amorphous ZTO (Zn:Sn = 51:49)
functional: r²SCAN with HSE06's shift
remark: a learned potential made the glass
refractive index at 633 nm: 2.059

amorphous Si90B10 oxynitride with 57% N
functional: r²SCAN+rVV10
remark: a learned potential made the glass
density: 2.787 g/cm³
Young's modulus: 179 GPa
mean coordination of the cations: 3.89
mean bond length: 1.681 Å
formation energy: -1.75 eV/atom

amorphous Se-S-As (29 at.% S and 13 at.% As, balance Se)
functional: r²SCAN with HSE06's shift
remark: a learned potential made the glass
refractive index at 1550 nm: 2.466

amorphous Si86Li14 oxide
functional: r²SCAN+rVV10
remark: a learned potential made the glass
density: 2.355 g/cm³
Young's modulus: 75.2 GPa
mean coordination of the cations: 3.95
mean bond length: 1.669 Å
formation energy: -2.93 eV/atom

amorphous indium magnesium zinc tin oxide (Mg/(In+Mg+Zn+Sn) = 0.22, Zn/(In+Mg+Zn+Sn) = 0.11, Sn/(In+Mg+Zn+Sn) = 0.07)
functional: r²SCAN with HSE06's shift
remark: a learned potential made the glass
refractive index at 633 nm: 2.052

amorphous HfYON (29.7 at.% Hf, 8.4 at.% Y, 41.5 at.% O and 20.4 at.% N)
functional: r²SCAN+rVV10
remark: a learned potential made the glass
density: 8.862 g/cm³
Young's modulus: 154 GPa
mean coordination of the cations: 6.07
mean bond length: 2.178 Å
formation energy: -3.06 eV/atom

amorphous Hf60Zr28Si12 oxide
functional: r²SCAN+rVV10
remark: a learned potential made the glass
density: 7.627 g/cm³
Young's modulus: 143 GPa
mean coordination of the cations: 6.18
mean bond length: 2.077 Å
formation energy: -3.61 eV/atom

amorphous Sb31Si6Se57Te6
functional: r2SCAN meta-GGA
remark: a learned potential made the glass
static dielectric constant: 21.4